Computed values

| Compound | Case | Theory | Remark | Result |
|---|---|---|---|---|
| clean α-Al2O3(0001) slab | surface O atom (bonded to H and 3 Al; 0.1 Å below the adsorbate-free surface's top heavy atom) beside the adsorbed product of the step H2 → H* + H* (H2 dissociates at a bond to H), adsorbed at an areal density of 0.73/nm² | r2SCAN+rVV10 | the product may have lower forms | length of the O–H bond 0.97 Å; shortest O-Al bond distance 1.89 Å; length of the longest oxygen–aluminum bond 2.07 Å |
| hydroxylated β-Ga2O3(010), with 5.8 terminal OH and 5.8 bridging OH per nm² | surface O atom (bonded to H and Ga, and to Ti of the adsorbate; accepting an H bond from O, donating an H bond to O; 0.6 Å below the adsorbate-free surface's top heavy atom) beside the adsorbed product of the step O-H* + Ti(NMe2)4 → O-Ti(NMe2)3* + HNMe2, coverage 0.73 per nm² | r2SCAN+rVV10 | the product may have lower forms | length of the O–H bond 0.96 Å; length of the O–Ga bond 2.07 Å; surface–adsorbate O–Ti bond length 2.14 Å; H···acceptor distance of the hydrogen bond accepted from O 1.51 Å; H···O distance of the donated hydrogen bond 2.25 Å |